Computed values

We ran rVV10 on Pt₃SeS₃Te₂ [P3m1, #156] (under biaxial strain of +2.4% in the (0001) plane) (remark: without LO-TO splitting) and found that its highest Γ-point phonon frequency is 270 cm^-1.